Calculated properties

With DFT (r2SCAN), we obtain for BaCa6Mg6 [#71] a colour parameter L* of 86, a CIELAB red-green coordinate a* of 5, a CIELAB b* (+ yellow, − blue) of 6 and a CIELAB chroma C* of 8. With DFT (r2SCAN), we obtain for Y4Mg3 [#139] a colour parameter L* of 81, a CIELAB red-green coordinate a* of -4, a CIELAB b* (+ yellow, − blue) of -3 and a CIELAB chroma C* of 4. Calculations on LaIrAuAl5 [#44] with DFT (r2SCAN) yield a colour parameter L* of 80, a CIELAB red-green coordinate a* of 0.00, a CIELAB b* (+ yellow, − blue) of 0.00 and a CIELAB chroma C* of 1. Calculations on TiCoNi2 [#123] with DFT (r2SCAN) yield a colour parameter L* of 86, a CIELAB red-green coordinate a* of 0.00, a CIELAB b* (+ yellow, − blue) of 3 and a CIELAB chroma C* of 3. With DFT (r2SCAN), we obtain for Ba2Zn3Ga5 [#115] a colour parameter L* of 81, a CIELAB red-green coordinate a* of 0.00, a CIELAB b* (+ yellow, − blue) of 2 and a CIELAB chroma C* of 2. With DFT (r2SCAN), we obtain for PdIr5S8 [#216] a colour parameter L* of 68, a CIELAB red-green coordinate a* of -2, a CIELAB b* (+ yellow, − blue) of -4 and a CIELAB chroma C* of 4. With DFT (r2SCAN), we obtain for DyCuSn [P63/mmc] a colour parameter L* of 74, a CIELAB red-green coordinate a* of 6, a CIELAB b* (+ yellow, − blue) of 15 and a CIELAB chroma C* of 17. Calculations on MnSnS2 [#166] with DFT (r2SCAN) yield a colour parameter L* of 77, a CIELAB red-green coordinate a* of -1, a CIELAB b* (+ yellow, − blue) of 6 and a CIELAB chroma C* of 6. With r2SCAN+rVV10, we obtain for indium monoselenide [#59] a colour parameter L* of 67, a CIELAB red-green coordinate a* of -2, a CIELAB b* (+ yellow, − blue) of -2 and a CIELAB chroma C* of 3. With DFT (r2SCAN), we obtain for MnIrZnGa [#216] a colour parameter L* of 73, a CIELAB red-green coordinate a* of -2, a CIELAB b* (+ yellow, − blue) of 7 and a CIELAB chroma C* of 7. Calculations on TiNbPt2 [#123] with DFT (r2SCAN) yield a colour parameter L* of 82, a CIELAB red-green coordinate a* of 1, a CIELAB b* (+ yellow, − blue) of 6 and a CIELAB chroma C* of 6. With DFT (r2SCAN), we obtain for CaLaAg2 [#123] a colour parameter L* of 77, a CIELAB red-green coordinate a* of 3, a CIELAB b* (+ yellow, − blue) of 8 and a CIELAB chroma C* of 8. Calculations on La4Rh8P9 [#63] with DFT (r2SCAN) yield a colour parameter L* of 74, a CIELAB red-green coordinate a* of 0.00, a CIELAB b* (+ yellow, − blue) of 2 and a CIELAB chroma C* of 2. Calculations on NbPt12In3 [P4/mmm] with DFT (r2SCAN) yield a colour parameter L* of 84, a CIELAB red-green coordinate a* of -2, a CIELAB b* (+ yellow, − blue) of 5 and a CIELAB chroma C* of 5. Calculations on CaIn5O8 [#216] with DFT (r2SCAN) yield a colour parameter L* of 22, a CIELAB red-green coordinate a* of 13, a CIELAB b* (+ yellow, − blue) of -13 and a CIELAB chroma C* of 18. With DFT (r2SCAN), we obtain for Hf2CuAg3 [#99] a colour parameter L* of 78, a CIELAB red-green coordinate a* of 0.00, a CIELAB b* (+ yellow, − blue) of 3 and a CIELAB chroma C* of 3. With DFT (r2SCAN), we obtain for hexagonal nickel(II) telluride a colour parameter L* of 80, a CIELAB red-green coordinate a* of 2, a CIELAB b* (+ yellow, − blue) of 16 and a CIELAB chroma C* of 16. With DFT (r2SCAN), we obtain for La5Ru2Pt2 [Cmce] a colour parameter L* of 82, a CIELAB red-green coordinate a* of -1, a CIELAB b* (+ yellow, − blue) of 6 and a CIELAB chroma C* of 6. Calculations on LaPdAg2In4 [#166] with DFT (r2SCAN) yield a colour parameter L* of 81, a CIELAB red-green coordinate a* of 2, a CIELAB b* (+ yellow, − blue) of 2 and a CIELAB chroma C* of 3. Calculations on SrAgO2 [#123] with DFT (r2SCAN) yield a colour parameter L* of 58, a CIELAB red-green coordinate a* of 27, a CIELAB b* (+ yellow, − blue) of 21 and a CIELAB chroma C* of 34. With DFT (r2SCAN), we obtain for Hf2AgAu [P4mm] a colour parameter L* of 77, a CIELAB red-green coordinate a* of 0.00, a CIELAB b* (+ yellow, − blue) of -6 and a CIELAB chroma C* of 6. With DFT (r2SCAN), we obtain for Sc4GeSiC2 [P-6m2] a colour parameter L* of 78, a CIELAB red-green coordinate a* of 0.00, a CIELAB b* (+ yellow, − blue) of 5 and a CIELAB chroma C* of 5. Calculations on Cu2InGa2 [#194] with DFT (r2SCAN) yield a colour parameter L* of 90, a CIELAB red-green coordinate a* of -2, a CIELAB b* (+ yellow, − blue) of -1 and a CIELAB chroma C* of 3. Calculations on Pu3SnC [#221] with DFT (r2SCAN) yield a colour parameter L* of 75, a CIELAB red-green coordinate a* of -1, a CIELAB b* (+ yellow, − blue) of 0.00 and a CIELAB chroma C* of 1.